Calculated properties

Task: estimate the r²SCAN+rVV10 result for a (101̄1)-oriented surface of NiB₄ (space group R3̄m, #166) (without spin polarization).
Answer: surface energy 2.46 J/m2

Q: What does r²SCAN0 give for ordered ZnHf₀.₁₂₅Ti₀.₈₇₅F₆ (space group R3̄, #148)?
A: The energy of formation is -3.45 eV/atom.

Task: estimate the r2SCAN meta-GGA result for a (112)-oriented surface of TaCu₆O₈ (space group I422, #97).
Answer: ionization energy 5.57 eV

Task: estimate the r2SCAN meta-GGA result for La₆Zn₂O₁₂ (space group Cm, #8).
Answer: volume 16.2 Å³/atom